DFT results

* Al2GaB3N3P3 in P31m, (10-10) face, 9.6-Å-thick slab: PBE0@PBE calculated smallest direct gap 3.047 eV
* Al2SbAs in Pmc21: PET-OMAD-S (machine-learned potential) transverse speed of sound in a polycrystal 2.745 km/s, elastic Debye temperature 307.8 K
* Ru (ruthenium), (0001)-oriented film, ≈9-Å-thick layer: DFT (PBEsol) work function 5.27 eV
* OI-hafnium oxide: DFT (PBEsol) formation energy -3.68 eV/atom; vs lab value: HfO2 (monoclinic, P21/c): formation enthalpy = -1144.7 kJ/mol (298 K)
* GaSnTe2 in P4/mmm: DFT (LDA) density of states within about 0.4 eV of the Fermi level 0.493 states/eV per atom
* IrSbS in Pmn21: DFT (LDA) hole mass (harmonic mean over directions) 0.431 m_e
* SnSiC2 in R3m, (11-20) face, 8.4-Å-thick slab: DFT (PBE) surface energy 1.85 J/m2
* monoclinic ZrO2 in P21/c, (001) surface, 7.8 Å film: PBE0@PBE ionization energy 8.76 eV
* VNbO4 in I-4m2: hybrid DFT (HSE06) net magnetic moment 0.33 μB/atom
* CdTe, (110) film, about 9 Å thick, with S for the outermost Te: DFT (PBE) calculated smallest direct gap 0.950 eV
* MgZnSnGeO6 in R3: DFT (PBEsol) calculated band gap 2.33 eV
* LiIO3 in P63, neutral Li-on-I antisite, 30-atom cell, from the pure elements: DFT (PBE) formation energy 3.00 eV
* ScTaN2 in P6_3/mmc, neutral vacant N site (VN), 32-atom supercell, elemental reference states: DFT (PBE) formation energy 3.96 eV
* FeCo3 in P4/mmm: r2SCAN+rVV10 density of states within about 0.4 eV of the Fermi level 0.699 states/eV per atom, spin polarisation near the Fermi level -64.44 %, largest spin moment on one atom 2.896 μB
* Ti2ZnSn in Pmmm, (110) surface, 9.5 Å film: DFT (PBE) surface energy 1.29 J/m2
* WMoS4 in P-6m2, neutral vacant S site (VS) (next to 3 Mo), +2% biaxial strain in the (0001) plane, 24-atom supercell: PBE+D3(BJ) mean outward shift of the defect site's first shell of neighbours -0.018 Å, largest shift of a host atom 0.045 Å